Calculated properties

Task: estimate the r2SCAN ΔSCF on r2SCAN+rVV10 geometries result for an O atom (in H2O, which has no bond to the surface; bonded to 2 H; accepting an H bond from N, donating an H bond to N) of reacted H2O2 (split into H2O (with no bond to the surface) and O (on Si)) on Si(100)-(2×1) with every dimer capped by one NH₂ and one H, the NH₂ groups aligned on one side of the row (coverage 0.85 per nm²) (remark: not checked against measurements; other products may be lower).
Answer: O 1s core-level shift with respect to O bound to H and another O in gaseous H₂O₂ -4.35 eV, initial-state part of the O 1s shift (relative to O bonded to H and O in gaseous H2O2) -2.68 eV and final-state (screening) part of the O 1s shift (relative to O bonded to H and O in gaseous H2O2) -1.67 eV

Q: What does r2SCAN with HSE06 band edges give for a Bi dopant on a Hf site in t-HfO₂ (remark: this method missed its lab check)?
A: The q_max (stable charge states) is 1 e and the minimum stable charge state is -1 e.

Task: estimate the RPBE on rescaled PBEsol geometries result for the solute Mo on the (111) surface of Cu (Fm-3m) (unreconstructed, with the A step (close-packed, with a square microfacet), on the vicinal (557) surface with terraces 12.4 Å wide, one Mo per 7.6 Å of step, with Mo in place of a top-layer Cu atom at the step's foot) (remark: relaxed with another moment than this method's).
Answer: μ(Mo) 1.6 μ_B

Task: estimate the LAK on r2SCAN geometries result for an O atom (bonded to 2 In and 1 Ga; 3.44 Å from the defect) at interstitial H (charge -1; as H on metal; nearest metals In at 1.8 Å, Ga at 2.3 Å, Ga at 2.9 Å, In at 3.0 Å and Ga at 3.2 Å) in amorphous ternary oxide containing indium and gallium in a mole ratio of 1 to 1 (remark: such values missed their lab check; a learned potential made the glass; usually not the lowest form at this charge).
Answer: C_Q(¹⁷O) 6.16 MHz